DFT results

r²SCAN+rVV10 gives MoSiN2S in P3m1 an E_f of -1.0 eV/atom.

r²SCAN+rVV10 predicts that LuCsS2 in P63/mmc has an E_f of -2.1 eV/atom.

r2SCAN predicts that Fe2TiSi in P4/mmm has an E_f of -0.4 eV/atom.

r²SCAN+rVV10 gives AlRbSb2 in P42/ncm an E_f of -0.4 eV/atom.

PBE predicts that Al5Re4Mo in P4/n has an E_f of -0.3 eV/atom.

r2SCAN gives V5Li3O8 in R-3m an E_f of -2.5 eV/atom.

r2SCAN gives K4Li2Sc4S9 in P3m1 (no spin) an E_f of -1.9 eV/atom.

r2SCAN predicts that Fe3CeSi2 in P6/mmm has an E_f of -0.3 eV/atom.